Q: What does the Boltzmann equation for a metal (on r2SCAN's electron-phonon coupling, with PBEsol's spin-orbit correction) give for Sc3Te2S2 [C2/m]?
A: The electronic mean free path ℓ at T = 300 K from r²SCAN, with any spin–orbit coupling correction included is 8.0 nm, the phonon contribution to the electrical resistivity at 300 K at the r2SCAN level, with any spin-orbit coupling (SOC) correction included is 42.60 μΩ·cm, the electrical resistivity of a square nanowire 8 nm wide at 300 K (r2SCAN, with any SOC correction) is 50.7 μΩ·cm, the Drude relaxation time at 300 K (r2SCAN, with any spin-orbit correction) is 15.0 fs, the resistivity anisotropy ρ_max/ρ_min is 2.08 and the phonon-limited electrical resistivity at 300 K in the lowest-resistivity direction is 30.41 μΩ·cm.

Q: What does r2SCAN give for HoPt₇Si₂ [No. 139]?
A: The λ⟨ω²⟩ is 72.3 meV² and the logarithmic moment ω_log of the Eliashberg spectral function at the r2SCAN level is 14.0 meV.

Q: What does r2SCAN+rVV10 give for SrCuSbOSe2 [P21/m]?
A: The compression modulus is 56 GPa.

Q: What does r2SCAN+DMFT at 600 K give for BiIrO4 [C2/c] (double counting: following, bands: r2scan, kelvin: 600) (remark: with mostly assumed scattering)?
A: The paramagnetic DMFT electronic thermal conductivity at 600 K is 7.9 W m⁻¹ K⁻¹.

Q: What does r2SCAN give for CdAl₄As₄Se [No. 44]?
A: The mean atomic volume is 24 Å^3/atom.

Q: What does r2SCAN+rVV10 give for the (001) surface of La10C4I15 [P-1]?
A: The WF is 3.7 eV.

Q: What does r2SCAN give for L12 NiPt₃ [No. 221]?
A: The mass per unit volume is 18.70 g/cm3, the signed distance to the hull of all other phases (positive above) is 15 meV atom⁻¹, the cohesion energy is 5.49 eV per atom and the total DOS at the Fermi energy is 1.30 per eV per atom.

Q: What does r2SCAN give for Sr₃W₂O₉ [No. 167]?
A: The mean atomic volume is 13 Å^3/atom.

Q: What does HSE06, on the structure from r2SCAN+U, of the electrons alone, at long wavelengths give for Li₅Fe₅Cr₂O₁₂ [No. 5]?
A: The optical refractive index is 2.265 and the birefringence is 0.212.

Task: estimate the r2SCAN result for CuHg₂InSe₄ [No. 121] (temperature: 300).
Answer: four-phonon scattering fraction for heat-carrying modes at 300 K from the Boltzmann transport equation with r2SCAN 35.4 % and κ-weighted median phonon MFP (r2SCAN, BTE, 300 K) 14.0 nm

Task: estimate the r2SCAN+rVV10 result for the (112̄1) surface of Rb₂S₂ [No. 189].
Answer: specific surface energy 0.4 J m-2

Q: What does HSE06+D3 give for GeTe₂ [No. 122]?
A: The computed minimum direct band gap is 1.00 eV, the mass per unit volume is 5.86 g/cm3 and the signed distance to the hull of all other phases (positive above) is 53 meV atom⁻¹.